First-principles data

compound & space group & system & theory & remark & result \\
\hline
cubic Si & No. 227 & Si recoil, bonded to 4 Si, 144-atom cell at 0 K, kicked along [-1 -0.52 -0.09], 43° from pointing at a bonded neighbour, on a line that passes 1.2 Å from the Si atom 3.7 Å ahead, one trajectory after a recoil of 35.7 eV & r²SCAN molecular dynamics & - & E$_{pot}$(t = 36.32 fs) − E$_{pot}$(perfect crystal) 13.80 eV; E$_{pot}$(t = 54.57 fs) − E$_{pot}$(perfect crystal) 20.50 eV \\
SiGe & F-43m & recoiling Si atom, bonded to 4 Ge, 144-atom cell at 0 K, kicked along [0.27 -0.77 1], 48° from pointing at a bonded neighbour, on a line that passes 1.0 Å from the Si atom 3.8 Å ahead, one trajectory after a recoil of 11.9 eV & r²SCAN molecular dynamics & - & E$_{pot}$(t = 416.84 fs) − E$_{pot}$(perfect crystal) 8.89 eV \\
HfO$_{2}$ & - & O recoil, monoclinic baddeleyite structure, axes a < b < c, β = 99°, bonded to 4 Hf, 192-atom cell at 0 K, kicked along [0.99 -1 -0.94], 71° from pointing at a bonded neighbour, on a line that passes 0.1 Å from the O atom 3.6 Å ahead, one trajectory after a recoil of 14.3 eV & r²SCAN molecular dynamics & may be off, as a trajectory didn't conserve energy well & E$_{pot}$(t = 29.58 fs) − E$_{pot}$(perfect crystal) 10.35 eV; E$_{pot}$(t = 42.85 fs) − E$_{pot}$(perfect crystal) 10.63 eV; E$_{pot}$(t = 62.94 fs) − E$_{pot}$(perfect crystal) 11.63 eV; E$_{pot}$(t = 92.5 fs) − E$_{pot}$(perfect crystal) 9.74 eV; E$_{pot}$(t = 141.25 fs) − E$_{pot}$(perfect crystal) 9.78 eV; E$_{pot}$(t = 208.75 fs) − E$_{pot}$(perfect crystal) 9.42 eV \\
cubic GaAs & No. 216 & As recoil, bonded to 4 Ga, 144-atom cell at 0 K, kicked along [1 0.08 0.09], 55° from pointing at a bonded neighbour, on a line that passes 1.5 Å from the Ga atom 4.5 Å ahead, one trajectory after a recoil of 14.3 eV & r²SCAN molecular dynamics & - & E$_{pot}$(t = 6.74 fs) − E$_{pot}$(perfect crystal) 0.89 eV; E$_{pot}$(t = 8.66 fs) − E$_{pot}$(perfect crystal) 1.40 eV; E$_{pot}$(t = 12.61 fs) − E$_{pot}$(perfect crystal) 2.60 eV; E$_{pot}$(t = 18.97 fs) − E$_{pot}$(perfect crystal) 4.31 eV; E$_{pot}$(t = 28.45 fs) − E$_{pot}$(perfect crystal) 5.54 eV; E$_{pot}$(t = 41.79 fs) − E$_{pot}$(perfect crystal) 6.70 eV \\
Si$_{3}$N$_{4}$ & - & N recoil, β-Si3N4 structure, off the threefold axes, bonded to 3 Si, 182-atom cell at 0 K, kicked about 3° off [10-10], 74° from pointing at a bonded neighbour, on a line that passes 0.2 Å from the N atom 4.2 Å ahead, one trajectory after a recoil of 20.6 eV & HSE06 on r²SCAN geometries & not checked against measurements & maximum potential energy along the trajectory relative to the perfect crystal 17.56 eV \\
cubic SiC & No. 216 & C recoil, bonded to 4 Si, 184-atom cell at 0 K, kicked about 3° off [-1-1-1], 3° from pointing at a bonded neighbour, on a line that passes 0.1 Å from the Si atom 1.9 Å ahead, one trajectory after a recoil of 46.9 eV & r²SCAN molecular dynamics & - & E$_{pot}$(t = 269.8 fs) − E$_{pot}$(perfect crystal) 23.89 eV \\
SiO$_{2}$ & - & Si recoil, α-quartz structure, bonded to 4 O, 180-atom cell at 0 K, kicked along [0.5 0.5 -1 -0.51], 36° from pointing at a bonded neighbour, on a line that passes 0.7 Å from the O atom 3.4 Å ahead, one trajectory after a recoil of 39.1 eV & HSE06 on r²SCAN geometries & not checked against measurements & maximum potential energy along the trajectory relative to the perfect crystal 31.16 eV \\
Al2O3 & - & recoiling O atom, corundum structure, bonded to 4 Al, 190-atom cell at 0 K, kicked about 3° off [11-20], 24° from pointing at a bonded neighbour, on a line that passes 0.2 Å from the O atom 4.8 Å ahead, one trajectory after a recoil of 42.8 eV & r²SCAN molecular dynamics & - & E$_{pot}$(t = 28.74 fs) − E$_{pot}$(perfect crystal) 26.38 eV; E$_{pot}$(t = 42.77 fs) − E$_{pot}$(perfect crystal) 30.37 eV; E$_{pot}$(t = 61.84 fs) − E$_{pot}$(perfect crystal) 28.66 eV; E$_{pot}$(t = 94.38 fs) − E$_{pot}$(perfect crystal) 25.77 eV; E$_{pot}$(t = 138.94 fs) − E$_{pot}$(perfect crystal) 24.19 eV; E$_{pot}$(t = 210.92 fs) − E$_{pot}$(perfect crystal) 21.74 eV \\
MoS$_{2}$ & - & Mo recoil, 2H polytype, bonded to 6 S, 150-atom cell at 0 K, at r2SCAN+rVV10's lattice, kicked about 3° off the line of one of its bonds, towards that neighbour, 3° from pointing at a bonded neighbour, 130° from the c axis, on a line that passes 0.1 Å from the S atom 2.4 Å ahead, one trajectory after a recoil of 17.2 eV & HSE06 on r²SCAN geometries & not checked against measurements & maximum potential energy along the trajectory relative to the perfect crystal 15.42 eV \\
AlN & P63mc & recoiling N atom, wurtzite structure, bonded to 4 Al, 192-atom cell at 0 K, kicked about 3° off [11-20], 38° from pointing at a bonded neighbour, on a line that passes 0.2 Å from the N atom 3.1 Å ahead, one trajectory after a recoil of 20.6 eV & RPBE on r²SCAN geometries & not checked against measurements & maximum potential energy along the trajectory relative to the perfect crystal 16.15 eV \\
cubic MgO & No. 225 & Mg recoil, bonded to 6 O, 184-atom cell at 0 K, kicked along [-0.03 0.87 1], 41° from pointing at a bonded neighbour, on a line that passes 0.2 Å from the Mg atom 3.0 Å ahead, one trajectory after a recoil of 39.1 eV & r²SCAN molecular dynamics & - & E$_{pot}$(t = 34.77 fs) − E$_{pot}$(perfect crystal) 20.38 eV; E$_{pot}$(t = 52.1 fs) − E$_{pot}$(perfect crystal) 24.21 eV; E$_{pot}$(t = 77.99 fs) − E$_{pot}$(perfect crystal) 23.28 eV; E$_{pot}$(t = 114.6 fs) − E$_{pot}$(perfect crystal) 22.40 eV; E$_{pot}$(t = 173.94 fs) − E$_{pot}$(perfect crystal) 18.77 eV; E$_{pot}$(t = 256.44 fs) − E$_{pot}$(perfect crystal) 16.87 eV \\
cubic C & No. 227 & C recoil, bonded to 4 C, 184-atom cell at 0 K, kicked about 3° off [100], 52° from pointing at a bonded neighbour, on a line that passes 0.2 Å from the C atom 3.5 Å ahead, one trajectory after a recoil of 32.6 eV & PBEsol on r²SCAN geometries & not checked against measurements & maximum potential energy along the trajectory relative to the perfect crystal 28.10 eV \\
WS2 & - & recoiling S atom, 2H polytype, bonded to 3 W, 150-atom cell at 0 K, at r2SCAN+rVV10's lattice, kicked about 3° off the line of one of its bonds, away from that neighbour, 98° from pointing at a bonded neighbour, 133° from the c axis, on a line that passes 0.3 Å from the S atom 4.8 Å ahead, one trajectory after a recoil of 9.95 eV & r²SCAN molecular dynamics & - & E$_{pot}$(t = 442.77 fs) − E$_{pot}$(perfect crystal) 7.76 eV; E$_{pot}$(t = 665.71 fs) − E$_{pot}$(perfect crystal) 7.57 eV \\
Si$_{2}$N$_{2}$O & - & N recoil, sinoite structure, axes c < b < a, bonded to 3 Si, 200-atom cell at 0 K, kicked along [0.34 0.45 -1], 51° from pointing at a bonded neighbour, on a line that passes 1.3 Å from the Si atom 1.1 Å ahead, one trajectory after a recoil of 17.2 eV & r²SCAN molecular dynamics & - & E$_{pot}$(t = 2.92 fs) − E$_{pot}$(perfect crystal) 2.08 eV; E$_{pot}$(t = 3.66 fs) − E$_{pot}$(perfect crystal) 3.04 eV; E$_{pot}$(t = 5.16 fs) − E$_{pot}$(perfect crystal) 4.78 eV; E$_{pot}$(t = 7.58 fs) − E$_{pot}$(perfect crystal) 6.36 eV; E$_{pot}$(t = 12.23 fs) − E$_{pot}$(perfect crystal) 9.77 eV; E$_{pot}$(t = 18.07 fs) − E$_{pot}$(perfect crystal) 12.51 eV \\